Computed values

Crystal & Symmetry & Case & Functional & Remark & Result \\
\hline
beryllium- and titanium-codoped wurtzite AlN, with 16.7% and 16.7% of cation sites occupied, respectively & - & no applied stress, one SQS realization with cell contents Al$_{32}$Be$_8$Ti$_8$N$_{48}$, uniformly poled (one domain) & HSE06 & the same calculation in r2SCAN+rVV10 missed its lab check & piezoelectric constant d33 12.7 pm/V; piezoelectric constant d31 -4.1 pm/V; piezoelectric constant d15 -0.7 pm/V; piezoelectric constant d33,f of a clamped film (along c) 8.81 pm/V \\
AlMeCl2 adsorbed on bare α-Al2O3(0001) & - & 0.73 intact molecules per nm² & r2SCAN+rVV10 & - & deformation energy of the surface 2.33 eV; deformation energy of the adsorbate 3.52 eV; interaction energy of the deformed adsorbate and surface -10.88 eV; nonlocal dispersion term of the adsorption energy -0.44 eV \\
one Na atom on a perfect, vacancy-free 1H-MoTe$_2$ ML sheet (freestanding) & - & - & rev-vdW-DF2 on r2SCAN+rVV10 geometries & the same calculation in r2SCAN+rVV10 missed its lab check & binding energy (at its deepest site, against the free atom, positive if bound) 0.83 eV; energy relative to the free atom (at the transition state for passing through) 2.69 eV \\
Al(CH$_3$)$_2$F adsorbed on the (110) facet of Al$_3$Ta with Al as the terminating layer & - & - & detailed balance with unit sticking on optB88-vdW//rev-vdW-DF2 & the same calculation in rev-vdW-DF2 missed its lab check on binding energies & log10 of the desorption rate constant in s⁻¹ (200 °C) 2.7; log10 of the desorption rate constant in s⁻¹ (300 °C) 5.4; log10 of the desorption rate constant in s⁻¹ (400 °C) 7.2 \\
amorphous 2:3:1 indium-gallium-zinc oxide & - & Zn atom (neighbours O at 1.99, 2.01, 2.03 and 2.10 Å; H at 1.86 Å; nearest metal Ga at 2.81 Å; 1.86 Å from the defect) at interstitial H (charge 0; as H on metal; nearest metals Zn at 1.9 Å, Zn at 1.9 Å, In at 2.8 Å, In at 3.0 Å and Ga at 3.2 Å) & r2SCAN & a learned potential made the glass; this form is never the stable one in HSE06 & net s spin on the atom (in its PAW sphere) -0.006 electrons; net p spin on the atom (in its PAW sphere) 0.009 electrons; net d spin on the atom (in its PAW sphere) 0.057 electrons \\
180° domain boundary on (10$\bar{1}$0) in wurtzite GaP & - & zigzag IDB*, -3% biaxial strain in the c-plane & HSE06 on r2SCAN+rVV10 geometries & not checked against measurements; small changes of the gap are unreliable & computed band gap (of a single domain, on the supercell's k-mesh) 2.0 eV; computed band gap (with the walls, on the supercell's k-mesh) 2.1 eV; valence band edge relative to a single domain's -0.04 eV; conduction band edge relative to a single domain's 0.03 eV \\
adsorbate-free InN(10$\bar{1}$0) & - & reaction Zn (adatom) + In (top layer) → Zn (top layer) + In (adatom) (incorporation of an adatom), 1.61 nm² supercell & HSE06-D3(BJ)//r2SCAN+rVV10 & not checked against measurements & incorporation energy (negative if favourable) -0.65 eV \\
monoclinic HfO2(001) on amorphous SiO2 & - & Si atom (bonded to 1 H at 1.53 Å and 4 O at 1.70 to 1.74 Å; bonded to the added H; 0.6 Å into the amorphous SiO2 from the interface) at interstitial H (charge -1; 0.8 Å into the amorphous SiO2 from the interface) in a stack & HSE06 ΔSCF & atoms' shifts narrowly missed their lab check; one small model of the interface; the frozen core made Si's shifts 12% too large in test molecules & core-level Si 2p binding-energy shift (relative to the mean line inside the amorphous SiO2 without the defect) -1.54 eV \\
cubic Sc$_2$O$_3$ & - & As-for-Sc substitution, Wyckoff 8a site, 6-fold coordinated by O, mean neighbour distance 2.12 Å & r2SCAN with HSE06 band edges & such peaks were too low in GaN & emission peak if radiative (electron capture at charge +1) 2.02 eV \\
polar orthorhombic (Pca21) HfO$_2$ with In on 3.12% of the cation sites and Ta on 3.12% of the cation sites & - & zero stress, single Hf$_{30}$InTaO$_{64}$ SQS, homogeneous polarization switching via Pbcm, O ions crossing the cation planes & r2SCAN+rVV10 & this method missed its lab check; real films switch at far lower fields & intrinsic coercive field from the path's steepest slope (forward) 17.7 MV/cm; intrinsic coercive field from the path's steepest slope (backward) 17.9 MV/cm \\
gaseous SbH(NHMe)2 & - & name: hydridobis(methylamido)antimony & binary-encounter-Bethe (BEB) theory on Hartree-Fock orbitals with an ωB97M-V threshold & not checked against measurements & total electron-impact ionization cross section at 10 eV 0.800 Å²; total electron-impact ionization cross section at 12 eV 1.83 Å²; total electron-impact ionization cross section at 15 eV 3.55 Å²; total electron-impact ionization cross section at 20 eV 6.92 Å²; total electron-impact ionization cross section at 30 eV 11.7 Å²; total electron-impact ionization cross section at 50 eV 15.3 Å² \\
Cu4 cluster on Ta(110) & - & lowest-energy structure found, unreacted with the surface & r2SCAN+rVV10 & this method missed its lab check & binding energy per atom against isolated adatoms (positive if bound) 0.10 eV; energy to detach one atom as an isolated adatom 0.14 eV; energy per atom relative to the bulk metal -0.06 eV; binding energy per atom against free atoms (positive if bound) 4.19 eV; energy to split into adsorbed clusters of 2 and 2 atoms 0.20 eV \\
amorphous Ga2O3 & - & Ga atom (neighbours O at 1.88, 1.90, 1.90 and 1.99 Å; nearest metal Ga at 2.76 Å; 2.0 Å from the defect) at an O vacancy (charge +1; the missing O was bonded to 3 Ga; nearest metals Ga at 1.7 Å, Ga at 2.0 Å, Ga at 2.8 Å, Ga at 3.1 Å and Ga at 3.4 Å) & HSE06 on r2SCAN geometries & a learned potential made the glass; it may ionize in a larger cell; this form is never the stable one in HSE06 & net s spin on the atom (in its PAW sphere) 0.060 electrons; net p spin on the atom (in its PAW sphere) 0.041 electrons; net d spin on the atom (in its PAW sphere) 0.013 electrons \\
ZnInGaO4 & R3m & As on Ga's site, ordered model, neutral, 1e20 defects/cm³, averaged over directions & HSE06 (partly with r2SCAN force constants) + T-matrix and Boltzmann transport & the same calculation in r2SCAN missed its lab check; the real, disordered material conducts heat much less well; probably a little high, from the phonon mesh & reduction of the lattice thermal conductivity at 300 K 32 %; added thermal resistivity at 300 K 18 m K/kW \\
an adlayer of MeCp on Si-terminated PtSi(011) (axes b < a < c) & - & 1.58 nm² cell & rev-vdW-DF2 & - & work function (2.5 per nm²) 3.85 eV; mean Bader charge per adsorbate (2.5 per nm²) -1.18 e; work function (3.2 per nm²) 3.83 eV; mean Bader charge per adsorbate (3.2 per nm²) -0.94 e; work function (5.1 per nm²) 3.97 eV; mean Bader charge per adsorbate (5.1 per nm²) -0.61 e \\
β-Si3N4(0001) with 6.0 NH2 and 6.0 NH per nm² & - & band of the Mo-N stretch of NH2 bonded to Mo (one mode per cell) at the reacting site after the step N-MoF5* + NH3 → N-MoF4(NH2)* + HF (earlier: MoF6 binds at N-H and loses F as HF; one surface proton had also moved), 1.5 nm² cell & rev-vdW-DF2 & the product may have lower forms & mean length of the stretching bonds 1.945 Å \\